Zr2Pd8Si (space group Immm, No. 71)
functional: r²SCAN
Re ε_r at 633 nm wavelength: 11
Im(ε) at 633 nm: 21

Zr2CoRu5B2 (space group P4/mbm, No. 127)
functional: r²SCAN
DOS at E_F: 0.41 per eV per atom

ZrNi9Sb2 (space group P4/mmm, No. 123)
functional: r²SCAN
optical reflectivity R at 450 nm: 50 %
optical reflectivity R at 550 nm: 51 %
optical reflectivity R at 633 nm: 63 %
optical reflectivity R at 650 nm: 64 %

V2SiTe4 (space group P2_1/c, No. 14)
functional: r2SCAN+rVV10
avg. Bader charge (V): 1.04 e
avg. Bader charge (Si): 0.05 e
avg. Bader charge (Te): -0.53 e

KNbPSe5 (space group C2/m, No. 12)
functional: r2SCAN+rVV10
electron m* (∥ b): 0.92 m_0
effective mass m_n* for electrons 7° away from [10−1]: 1.0 m_0
electron effective mass along a direction 25° from the reciprocal axis c*: 5.5 m_0

Cr2AsTe6 (space group P-31m)
functional: r2SCAN+rVV10
size of the As NMR quadrupolar coupling C_Q: 5.66 MHz
highest-frequency As NQR line: 2.83 MHz
Te-site V_zz: 35.9 ×10²¹ V/m²
quadrupole asymmetry parameter for tellurium: 0.42

Pb2AlSnS5 (space group Cmc2_1, No. 36)
functional: r²SCAN
N(E_F) with SOC: 0.27 per eV per atom

Rb2POF5 (space group I4mm, No. 107)
functional: r2SCAN shifted to the HSE06 gap
threshold energy for direct absorption of 1 per micrometer: 6.90 eV
calculated E_onset − E_g: 0.20 eV
threshold energy for direct absorption of 10 per micrometer: 9.82 eV
589 nm absorption coefficient due to k-conserving transitions: 0.00 per μm
ideal PCE at 0.5 μm absorber thickness (direct transitions only): 0.0 %

SrPd3Au2 (space group P6/mmm, No. 191)
functional: r²SCAN
elastic modulus c11: 159 GPa
elastic modulus c12: 78.3 GPa
elastic modulus c13: 81.4 GPa
elastic modulus c33: 239 GPa
elastic modulus c44: 43.1 GPa

La2MgIr2 (space group Immm, No. 71)
functional: r²SCAN
Re ε_r at 633 nm wavelength: 4.4
Im(ε) at 633 nm: 16

La4Pd12Sn (space group Im-3m)
functional: r²SCAN
optical reflectivity R at 450 nm: 50 %
optical reflectivity R at 550 nm: 47 %
optical reflectivity R at 633 nm: 44 %
optical reflectivity R at 650 nm: 44 %

NiGaS2 (space group P-4m2, No. 115)
functional: r²SCAN
heat of formation: -0.62 eV/atom

Co2NiSi2 (space group Pmma)
functional: r²SCAN
nearest-neighbour Co–Si distance: 2.27 angstrom
NN Ni–Ni separation: 2.40 angstrom

CrRh (space group Pmma, No. 51)
functional: r²SCAN
CIELAB lightness: 82
a*: 3
CIELAB yellow-blue coordinate b*: 0.00
CIELAB chroma C*: 3

GaGeAsS (space group P3m1, No. 156)
functional: r2SCAN+rVV10
Ga 4s orbital occupancy per atom: 1.1
centre of gravity of the occupied Ga 4s states with respect to the top of the valence band: -7.73 eV
Ga 4p orbital occupancy per atom: 1.7
Ge 4s orbital occupancy per atom: 1.3
centre of gravity of the occupied Ge 4s states with respect to the top of the valence band: -9.22 eV
Ge 4p orbital occupancy per atom: 2.6

Ba3In2P4 (space group Pnnm)
functional: r2SCAN+rVV10 shifted to the HSE06 gap
calculated E_onset − E_g: 0.29 eV
threshold energy for direct absorption of 10 per micrometer: 2.34 eV
589 nm absorption coefficient due to k-conserving transitions: 6.8 per μm
ideal PCE at 0.5 μm absorber thickness (direct transitions only): 27.4 %

Ca2Pd4Ga5 (space group Fmmm, No. 69)
functional: r²SCAN
heat of formation: -0.68 eV/atom

RbNaLiSb (space group R3m, No. 160)
functional: r2SCAN+rVV10
heat of formation: -0.56 eV/atom

Rb3Ce2NdS6 (space group C2/m, No. 12)
functional: r2SCAN+rVV10
heat of formation: -2.13 eV/atom

Ba3Pd4Sn2 (space group C2/m)
functional: r²SCAN
average interband contribution to Im(ε) in the 800–2500 nm range: 22

GeTeSe (space group P21/m)
functional: r2SCAN+rVV10
Ge 4s orbital occupancy per atom: 1.7
mean energy of the filled germanium 4s states measured from the Fermi level: -7.85 eV
Ge 4p orbital occupancy per atom: 2.2
Te 5s orbital occupancy per atom: 1.9
mean energy of the filled tellurium 5s states measured from the Fermi level: -11.66 eV
Te 5p orbital occupancy per atom: 4.0

Ba2ScZn3Sn4 (space group P-4m2, No. 115)
functional: r²SCAN
DOS at E_F: 0.31 per eV per atom

Ta3CSb (space group Cmcm, No. 63)
functional: r²SCAN
ω_p: 3.69 eV
square root of the mean-square Fermi velocity: 4.55 ×10⁵ m/s
λ × ρ_0: 17.2 ×10⁻¹⁶ Ω m²
minimum plasma energy ħω_p: 3.03 eV
max. plasma freq.: 4.11 eV
ρλ product along the best axis: 14.4 ×10⁻¹⁶ Ω m²

lanthanum orthoniobate (LaNbO4) (space group I4_1/amd, No. 141)
functional: r2SCAN shifted to the HSE06 gap
threshold energy for direct absorption of 1 per micrometer: 6.04 eV
calculated E_onset − E_g: 0.30 eV
threshold energy for direct absorption of 10 per micrometer: 6.39 eV
589 nm absorption coefficient due to k-conserving transitions: 0.00 per μm
ideal PCE at 0.5 μm absorber thickness (direct transitions only): 0.0 %

Ba4IrAg2 (space group C2/m)
functional: r²SCAN
N(E_F) with SOC: 0.50 per eV per atom

YAuGa3 (space group I4mm, No. 107)
functional: r²SCAN
elastic modulus c11: 131 GPa
elastic modulus c12: 78.3 GPa
elastic modulus c13: 74.7 GPa
elastic modulus c33: 168 GPa
elastic modulus c44: 43.0 GPa
elastic modulus c66: 48.8 GPa

SrRuSi (space group P4/nmm)
functional: r²SCAN
spectral position of the reflectivity minimum: 620 nm
R_min at the reflectivity dip: 30 %

LaIn2 (space group Fd-3m, No. 227)
functional: r²SCAN
optical reflectivity R at 450 nm: 54 %
optical reflectivity R at 550 nm: 58 %
optical reflectivity R at 633 nm: 61 %
optical reflectivity R at 650 nm: 60 %

RbCuSbCl6 (space group P1)
functional: r2SCAN+U+rVV10
total magnetic moment per atom: 0.00 μB/atom

CsPtO2 (space group Cmcm, No. 63)
functional: r2SCAN+rVV10
hydrostatic pressure coefficient of the energy gap: -5.0 meV/GPa
calculated ∂E_g/∂(ln V): 0.11 eV
calculated direct-gap volume deformation potential a_V: 0.15 eV
slope of ln(magnetic moment) vs. ln(volume): 0.14
hydrostatic bulk modulus: 21.1 GPa

Cs4HI2Br (space group P2/m, No. 10)
functional: r2SCAN+rVV10
avg. Bader charge (Cs): 0.81 e
avg. Bader charge (H): -0.78 e
avg. Bader charge (I): -0.81 e
avg. Bader charge (Br): -0.83 e

ZrTi2Pt4Sb4 (space group I-42m, No. 121)
functional: r²SCAN
m_h* (ab plane): 0.97 m_0
m_h* (∥ c): 1.4 m_0